Crystal & Symmetry & System & Theory & Remark & Result \\
\hline
dissociation of adsorbed Al(CH$_{3}$)Br$_{2}$ into adsorbed Al(CH$_{3}$)Br and an adsorbed Br atom on Al-terminated γ-TiAl(110) & - & - & RPBE//rev-vdW-DF2 & this method puts whole depositions too far uphill & surface reaction energy ΔE, each adsorbate in its own cell 0.05 eV \\
amorphous 10:1:1 indium-gallium-zinc oxide & - & O atom (bonded to 3 In; 2.51 Å from the defect) (the lower in coupling of 2 such) at an O vacancy holding two H (charge 0; as two H on metals; the missing O was bonded to 3 In; nearest metals In at 1.7 Å, In at 2.3 Å, In at 2.3 Å, In at 3.1 Å and In at 3.6 Å) & HSE06 on r2SCAN geometries & such values missed their lab check; a learned potential made the glass & C_Q(¹⁷O) 4.36 MHz \\
SiC (4H polytype, (0001) surface, one OH on every top Si) & - & etch step (*C)3Si(OH) + H2O(g) + H2O(g) → (*C)2Si(OH)2 + *CH + H2O(g) (H2O breaking the Si-C back bond, with a second H2O as the proton's relay), 0.98 nm² cell & HSE06-D3(BJ)//r2SCAN+rVV10 & on the hexagonally stacked one of this polytype's two terraces & theoretical HOMO–LUMO gap of the thin slab before the step, including surface states 3.38 eV; vacuum-aligned HOMO level of the starting slab -6.29 eV; energy of the lowest unoccupied state of the initial slab, referenced to vacuum -2.91 eV; theoretical gap between the highest occupied and lowest unoccupied levels of the thin slab, surface states included, after the step and loss of any gaseous product 3.34 eV; slab HOMO energy vs. vacuum after reaction, with any gas-phase product removed -6.29 eV; position of the slab's lowest empty electronic level after the step and loss of any gaseous product (vacuum level set to zero) -2.95 eV \\
ferroelectric NbLiO$_{3}$ & - & Cl$_{\mathrm{O}}$ & hybrid DFT (HSE06) & this method missed its lab check on levels & zero-phonon energy for hole capture at a centre of charge 0 4.54 eV; reorganisation energy λ for hole capture by a centre of charge 0 1.02 eV; mean phonon energy E$_{ph}$ for capture of a hole by the 0 charge state 83 meV; Huang–Rhys factor (lower bound) for hole capture in the 0 charge state 12.3; classical energy barrier for hole capture by multiphonon emission at charge 0 3.05 eV; luminescence peak if a centre of charge 0 captures a hole radiatively 3.52 eV \\
Si(001)/Si$_{2}$N$_{2}$O interface & - & Si dangling bond (backed by three Si, a centre of the Pb family) near the interface, 0.8 Å into the Si from interface 1, total charge 0, reaction: Si• + H2 → Si-H + H & RPBE & one path at one site in one model; the released atom ends up bonded, not free; an end point may not be fully relaxed; the same calculation in HSE06 missed its lab check & ΔE$_{rxn}$ (separated reactants → separated products) 1.58 eV \\
Ti2N & P42/mnm & Cu migration by the interstitial mechanism & optB86b-vdW on r2SCAN geometries & not checked against measurements & activation energy for migration in the [001] direction 0.32 eV; E$_{m}$ (3D) 2.77 eV; highest saddle-point energy along the Cu diffusion path relative to bulk Cu 3.46 eV \\
amorphous In-Ga-Zn oxide (In:Ga:Zn = 4:2:3) & - & O atom (bonded to 4 In; 2.84 Å from the defect) at interstitial H (charge +1; as a hydroxyl; nearest metals Zn at 2.2 Å, Zn at 2.6 Å, In at 2.6 Å, In at 2.7 Å and In at 2.8 Å) & DFT (r2SCAN) & not checked against measurements; a learned potential made the glass; without the cell's charged background, about 0.2 eV higher per unit of positive charge; with the core hole its sign may differ & ΔE$_{B}$(O 1s, initial state) with respect to the pristine-film O average 0.35 eV; initial-state O 1s core-level shift (CLS) from the same atom's binding energy in the pristine structure 0.21 eV \\
amorphous 3:1:2 indium-gallium-zinc oxide & - & Ga atom (with a share of the trapped electrons; neighbours O at 1.86, 1.88 and 1.97 Å; nearest metal In at 2.61 Å; 4.73 Å from the defect) at interstitial H (charge -1; as a hydroxyl; nearest metals In at 2.3 Å, In at 2.4 Å, In at 2.4 Å, In at 2.8 Å and In at 2.9 Å) & LAK ΔSCF on r2SCAN geometries & not checked against measurements; a learned potential made the glass; it may ionize in a larger cell; metals trap two of the electrons, and in HSE06 such forms are almost never as stable as charge +1; without the cell's charged background, about 0.2 eV higher per unit of positive charge & ΔBE(Ga 2p) relative to the Ga mean in the defect-free film -0.56 eV \\